Simulation summary

Gd(CN2)Cl [P21/m] by r2SCAN → bulk modulus 89 GPa
CuSc5S8 [F-43m], (100) surface by r2SCAN → surface energy σ 0.46 J/m²
Cu2MgSiTeS3 [Cm] by r2SCAN → net spin moment 0.00 μ_B/atom
Ag2SnSe2S [Cmc21] by HSE06 → computed energy band gap 0.82 eV
Pr2Pt3Si5 [Ibam] by r2SCAN → ρ(300 K) 36.1 μΩ cm
double perovskite Ca2AlTaO6 by r2SCAN → ΔE_f -3.37 eV/atom
Na3Hg4Tl2 [Cccm] by r2SCAN → net spin moment 0.00 μ_B/atom
CuCrTeO6 [P42nm], temperature: 300 by Boltzmann equation in PET-OMat, on a structure that the potential relaxed and DFT didn't (remark: without scattering by electrons or spins) → average lattice thermal conductivity at 300 K from the Boltzmann transport equation with a machine-learned potential 16.45 W/m-K, κ_ph at 300 K along the most thermally conductive direction, from the BTE using a machine learning potential (MLP) 17.83 W/m-K, lattice thermal conductivity along the least conductive direction at 300 K (BTE, machine-learned potential) 15.76 W/m-K, κ_L,max/κ_L,min at 300 K (MLIP, BTE) 1.13, isotopically pure mean κ_L at 300 K (MLIP, BTE) 16.81 W/m-K, a-axis lattice thermal conductivity at 300 K (BTE, machine-learned potential) 15.76 W/m-K